rev-vdW-DF2 predicts that NH3 adsorbed on Rh(111) with an F precoverage of 11.9 nm⁻² (1.01 nm² of surface per periodic cell) has a shortest interfacial N–Rh bond, adsorbate N to surface Rh of 2.08 Å and a N–H bond length in the adsorbate of 1.03 Å.